DFT results

With PBE, we obtain for W<sub>2</sub>ReO<sub>9</sub> (space group Cmmm) a mass density of 6.923 g/cm3, an average nearest-neighbor distance ⟨d<sub>NN</sub>⟩ of 1.901 angstrom, a lattice constant a of 5.406 angstrom, a b-axis length of 16.21 angstrom, a lattice constant c of 3.820 angstrom and a mean bond length between the Re site and its 6 nearest neighbours of 1.896 angstrom.